Simulation summary

GaNb<sub>3</sub>N (space group Cmcm)
functional: DFT-r2SCAN
ε<sub>2</sub>^inter(3 eV): 17
ε<sub>2</sub>^inter(5 eV): 9.1

Hf<sub>3</sub>N<sub>2</sub> (space group P-3m1)
functional: DFT-r2SCAN
ε<sub>2</sub>^inter(0.5 eV): 31
ε<sub>2</sub>^inter(0.75 eV): 28
ε<sub>2</sub>^inter(1 eV): 37
ε<sub>2</sub>^inter(1.25 eV): 27
ε<sub>2</sub>^inter(1.5 eV): 22
ε<sub>2</sub>^inter(2 eV): 16

Ag<sub>6</sub>ZrSc<sub>2</sub> (space group C2/m)
functional: DFT-r2SCAN
ε<sub>2</sub>^inter(3 eV): 9.9
ε<sub>2</sub>^inter(5 eV): 8.1

Al<sub>3</sub>PdMg<sub>2</sub> (space group P6<sub>3</sub>/mmc)
functional: DFT-r2SCAN
ε<sub>2</sub>^inter(0.5 eV): 46
ε<sub>2</sub>^inter(0.75 eV): 38
ε<sub>2</sub>^inter(1 eV): 49
ε<sub>2</sub>^inter(1.25 eV): 48
ε<sub>2</sub>^inter(1.5 eV): 34
ε<sub>2</sub>^inter(2 eV): 32